First-principles data

Crystal  Method  Remark  φBp [eV]
W3Mn on amorphous HfSiO4  r2SCAN with HSE06 band edges  a learned potential made the glass; doubtful  4.54